1. H-terminated Si(001)-(2×1) except at the reaction site, reaction SiH2Cl2(g) → SiH2Cl* + Cl* (dissociative adsorption; SiH2Cl goes to the Ge atom and Cl to the Si atom) at the two atoms of one dimer (bare Si and bare Ge), 2.36 nm² supercell: r2SCAN+rVV10 ZPE(TS) − ZPE(adsorbed state) -0.01 eV, change in the transition-state energy on including ZPE, versus separated reactants 0.00 eV, ΔZPE_ads before reaction 0.01 eV, ZPE(product) − ZPE(separated reactants) 0.02 eV
2. hydroxylated monoclinic HfO2(-111), with 2.3 terminal OH and 2.3 bridging OH per nm², reaction O-H* + AlMe3 → O-AlMe2* + CH4 (first ligand exchange), 1.31 nm² cell: r2SCAN+rVV10 ZPE(TS) − ZPE(adsorbed state) -0.13 eV, change in the transition-state energy on including ZPE, versus separated reactants 0.02 eV, ΔZPE_ads before reaction 0.15 eV, change in the reaction energy on including ZPE, for separated reactants going to separated products 0.07 eV
3. bare Ge(100), with buckled dimers (p(2×2)), etch step (*Ge)2(*GeCl)GeCl → (*Ge)2GeCl2 + *Ge (Cl moving from its neighbour; once the site has reacted with 1 Cl2), 1.28 nm² cell: r2SCAN+rVV10 zero-point correction to the activation barrier -0.02 eV
4. α-cristobalite SiO₂(101) with 4.9 single Si-OH groups per nm², reaction O-H* + HfBr4 → O-HfBr3* + HBr (first ligand exchange), 1.63 nm² supercell: r2SCAN+rVV10 ZPE(TS) − ZPE(adsorbed state) -0.08 eV, change in the transition-state energy on including ZPE, versus separated reactants -0.06 eV, ΔZPE_ads before reaction 0.03 eV, change in the reaction energy on including ZPE, for separated reactants going to separated products -0.14 eV